{"formula": "SrCuSi3 (strontium copper silicide)", "sg": "I4mm, tetragonal", "xc": "DFT-r2SCAN", "volumetric mass density [g/cc]": 4.36, "crystal binding energy relative to isolated atoms [eV/atom]": 4.22, "N(EF) [per eV per atom]": 0.19}
{"formula": "Rh-Al compound RhAl3", "sg": "P63/mmc, hexagonal", "xc": "DFT-r2SCAN", "volumetric mass density [g/cc]": 5.03, "decomposition energy (negative if stable) [meV atom⁻¹]": 3, "crystal binding energy relative to isolated atoms [eV/atom]": 4.75, "N(EF) [per eV per atom]": 0.17}
{"formula": "Rb2KVF6", "sg": "Fm-3m", "xc": "r2SCAN+U", "volumetric mass density [g/cc]": 3.56, "decomposition energy (negative if stable) [meV atom⁻¹]": -15, "observed": "density = 3.59 g/cm³ (elpasolite, powder)"}
{"formula": "diamond cubic Si", "sg": "Fd-3m", "xc": "DFT-r2SCAN", "volumetric mass density [g/cc]": 2.31, "decomposition energy (negative if stable) [meV atom⁻¹]": 1, "observed": "density = 2329 kg/m³ (293 K)"}